At the r²SCAN level, SnTi2Pb3O9 (#99) shows a cell parameter a of 3.961 Å, a c of 12.44 Å, a density of 8.337 g/cm3, a ⟨dNN⟩ of 2.056 Å, a shortest Ti–X distance (X in the first shell) of 1.799 Å and a longest Ti bond length in the first coordination shell of 2.255 Å.
At the GGA-PBEsol level, CoNiIn (P3m1) (+1% biaxial strain in the (0001) plane) shows a cell parameter a of 4.245 Å, a c of 5.172 Å, a density of 9.563 g/cm3, a ⟨dNN⟩ of 2.527 Å, a shortest Co–X distance (X in the first shell) of 2.496 Å and a longest Co bond length in the first coordination shell of 3.017 Å.
According to r²SCAN, Hf2BaSrO6 (#123) has an electron band mass of 0.48 m₀.
According to GGA-PBE, AlGaCu2S4 (#82) has a hole effective mass (harmonic mean over directions) of 0.526 m₀.